crystal	symmetry	case	functional	remark	result	experiment
ordered Hf0.5Zr0.5S1.25Te0.75	P1	-	r2SCAN+D3(BJ)	-	unit cell dimension a 3.768 Å; lattice parameter b 6.513 Å; unit cell dimension c 13.19 Å	-
Ge5Si4C	Cm	neutral interstitial silicon, vs. pure elements, 30 atoms/cell	BEEF-vdW	doubtful: it includes the strain energy of another functional's geometry	defect formation enthalpy ΔH_f -0.82 eV	-
In2Al2NAs3	Amm2	neutral aluminum antisite on the arsenic site (site 1 of 2), 32-site supercell	DFT (r2SCAN)	-	density of states within about 0.4 eV of the Fermi energy 0.147 states/eV per atom	-
NiAu5	-	(100) film, about 13 Å thick ({100} on the underlying tetragonal axes), with Ag for the outermost Au	rev-vdW-DF2	-	density of states within about 0.2 eV of the Fermi energy 0.494 states/eV per atom	-
MnHfF6	Fm-3m	neutral manganese antisite on the hafnium site, 32-site supercell	HISS	-	computed energy of the lowest unoccupied state relative to the highest occupied state 2.542 eV; M_tot per cell 23 Bohr magnetons; maximum spin magnetic moment on a single atom 4.493 Bohr magnetons	-
WNi3	I4/mmm	neutral W vacancy, 36-atom cell	DFT (PBEsol)	-	density of states within about 0.4 eV of the Fermi energy 0.643 states/eV per atom	-
(11-20)-oriented RbCrSe2 surface	R-3m	film thickness 5.7 Å	DFT (PBEsol)	doubtful	specific surface energy 0.47 J/m²	-
NbS2	P-6m2	sheet, 2 layers	r2SCAN+D3(BJ)	-	computed E_gap 0.00 eV	bulk NbS2 (2H, P63/mmc): band gap = 0 eV (a metal, no gap)